DFT results

Formula; Symmetry; Theory; Result
YCu3As2; P-3m1, No. 164; DFT-r2SCAN; "volumetric mass density 7.332 g/cm³; mean distance to the closest neighbouring atom 2.549 Å; lattice parameter along the a axis 4.089 Å; lattice parameter c 6.717 Å; mean nearest-neighbour (NN) distance of arsenic for a coordination number of 3 2.459 Å"
Sc3Pt2; P-3m1; WC; density of states within about 0.4 eV of the Fermi energy 0.608 states/eV per atom